DFT results

Task: estimate the ωB97X-D3(BJ) result for the gas-phase reaction of CpNi(η³-C3H5) with GeH4 to give CpNiH and GeH3CH2CHCH2.
Answer: ΔrS(298 K, 1 bar) 73.8 J/(mol K) and ΔZPE_rxn -5.0 kJ/mol